Within WC, Ta2NbSi2 [P4/mbm] is found to have an electronic DOS in a window of about ±0.4 eV centered on the Fermi energy of 0.564 states/eV per atom. Hg3ZnSe2Te2 [R3m] was studied in Stillinger-Weber (force field), where its G_VRH equals 16.79 GPa, its Young's modulus (Voigt–Reuss–Hill average) equals 45.18 GPa, its elastic stiffness c11 equals 68.55 GPa, its elastic stiffness c12 equals 36.46 GPa, its elastic stiffness c13 equals 36.74 GPa and its elastic stiffness c33 equals 83.10 GPa.